CsI2 (C2/m) (+2.25% shear strain between [010] and [100]) was studied in LDA, where its E_strain equals 0.212 meV/atom and its shear stress τ equals 0.062 GPa.
alpha-elemental tin (Fd-3m) (+1.2% biaxial strain in the (001) plane) was studied in GFN1-xTB (tight binding), where its E_strain equals 1.816 meV/atom and its ⟨σ_∥⟩ (tension positive) equals 0.676 GPa.
Within AM05, aluminium nitride (F-43m) (+1.12% shear strain between [110] and [001]) is found to have an E_strain of 0.750 meV/atom and a shear stress τ of 2.019 GPa.
zinc telluride (F-43m) (+1.5% shear strain between [001] and [110]) was studied in WC, where its E_strain equals 0.620 meV/atom and its shear stress τ equals 0.442 GPa.
ZrFeRhGa (F-43m) (+1.5% biaxial strain in the (001) plane, other dimensions held) was studied in HSEsol, where its E_strain equals 9.290 meV/atom and its ⟨σ_∥⟩ (tension positive) equals 6.782 GPa.
B1 zinc monoxide (-1.5% uniaxial strain along [001]) was studied in PET-MAD-S 1.6 (machine-learned potential), where its E_strain equals 0.983 meV/atom and its uniaxial tensile stress (negative in compression) equals -2.257 GPa.
TaCoRh (C2/m) (-1% biaxial strain in the (001) plane) was studied in PET-OMat-S (machine-learned potential), where its E_strain equals 3.735 meV/atom and its ⟨σ_∥⟩ (tension positive) equals -4.257 GPa.
Within r²SCAN, YAlO3 (Imma) (-3% uniaxial strain along [100]) is found to have an E_strain of 10.86 meV/atom and a uniaxial tensile stress (negative in compression) of -11.67 GPa.
Within r2SCAN+D3(BJ), laitakarite (Bi4Se3) (-1.5% uniaxial strain along [1-100]) is found to have an E_strain of 1.136 meV/atom and a uniaxial tensile stress (negative in compression) of -0.729 GPa.
Within HSE12s, GeSi8C (R3m) (+1% biaxial strain in the (10-10) plane) is found to have an E_strain of 2.586 meV/atom and a ⟨σ_∥⟩ (tension positive) of 2.277 GPa.
Hf2Mn3Ir (R-3m) (-3% biaxial strain in the (11-20) plane) was studied in HSEsol (remark: not the ground state; doubtful), where its E_strain equals 31.27 meV/atom and its ⟨σ_∥⟩ (tension positive) equals -10.74 GPa.
Al2SiS (I-42d) (+1% uniaxial strain along [100]) was studied in PET-MAD-S 1.6 (machine-learned potential), where its E_strain equals 0.330 meV/atom and its uniaxial tensile stress (negative in compression) equals 0.534 GPa.